{"compound": "elemental silicon (Si)", "system": "gold on a lattice site next to tellurium on a lattice site, charge +1, spin 1, about C3v symmetry, nucleus: Si with 4 Si at 2.32 to 2.36 Å, 3.69 Å from the atom with the most spin, mean of 3 alike", "method": "PBEsol on HSE06 geometries", "remark": "the ground state is unsure", "net spin on the atom (in its Voronoi cell) [electrons]": 0.012}
{"compound": "gallium monophosphide (GaP)", "system": "sulfur on the phosphorus site next to sulfur on the phosphorus site, charge +1, spin 1/2, about C2v symmetry, nucleus: P with 4 Ga at 2.35 to 2.39 Å, 2.39 Å from the atom with the most spin, mean of 2 alike", "method": "DD-PBE0 on HSE06 geometries", "remark": "this charge is never the stable one", "net spin on the atom (in its Voronoi cell) [electrons]": 0.065}
{"compound": "α-aluminium oxide", "system": "gallium on the aluminum site next to interstitial copper, charge +2, spin 1/2, about C1 symmetry, nucleus: Cu with 6 O at 1.90 to 2.04 Å and 2 Al at 2.24 to 2.25 Å, part of the defect and with the most spin", "method": "HSE06", "net spin on the atom (in its Voronoi cell) [electrons]": 0.705, "net s spin on the atom (in its PAW sphere) [electrons]": 0.006, "net p spin on the atom (in its PAW sphere) [electrons]": -0.004, "net d spin on the atom (in its PAW sphere) [electrons]": 0.710}
{"compound": "4H-carborundum", "system": "magnesium on the silicon site next to vanadium on the silicon site, 4H polytype, charge 0, spin 1/2, on the hexagonal site of Si and the quasi-cubic site of Si, about C1 symmetry, nucleus: C with 3 Si at 1.85 to 1.86 Å and 1 Mg at 2.16 Å, with the most spin", "method": "r2SCAN on HSE06 geometries", "net spin on the atom (in its Voronoi cell) [electrons]": 0.422}
{"compound": "diamond-cubic Ge", "space_group": "Fd-3m", "system": "C on Ge's site next to N on Ge's site, at the measured lattice, charge -2, spin 1/2, about C1 symmetry, nucleus: Ge with 4 Ge at 2.45 to 2.54 Å, 5.61 Å from the atom with the most spin", "method": "DD-PBE0 on HSE06 geometries", "remark": "probably depends on the cell's size", "net spin on the atom (in its Voronoi cell) [electrons]": 0.059}
{"compound": "ferroelectric orthorhombic hafnium dioxide", "system": "titanium on the hafnium site next to interstitial hydrogen, charge -3, spin 1, about C1 symmetry, nucleus: Ti with 7 O at 2.18 to 2.41 Å, part of the defect and with the most spin", "method": "HSE06", "remark": "the electron may be partly the host's own", "net spin on the atom (in its Voronoi cell) [electrons]": 1.682, "net s spin on the atom (in its PAW sphere) [electrons]": 0.008, "net p spin on the atom (in its PAW sphere) [electrons]": 0.010, "net d spin on the atom (in its PAW sphere) [electrons]": 1.583}
{"compound": "beta-gallia", "space_group": "C2/m", "system": "iron on the gallium site next to hafnium on the gallium site, charge +1, spin 5/2, on the Ga site with 6 O at a mean 2.00 Å and the Ga site with 6 O at a mean 2.00 Å, about C1 symmetry, nucleus: Hf with 6 O at 2.01 to 2.15 Å, part of the defect, 3.13 Å from the atom with the most spin", "method": "PBEsol on HSE06 geometries", "net spin on the atom (in its Voronoi cell) [electrons]": 0.005}
{"compound": "monoclinic ZrO2", "space_group": "P21/c", "system": "Os on Zr's site, charge -1, spin 1/2, about C1 symmetry, nucleus: Os with 6 O at 2.01 to 2.21 Å, part of the defect and with the most spin", "method": "r2SCAN on HSE06 geometries", "net spin on the atom (in its Voronoi cell) [electrons]": 0.803}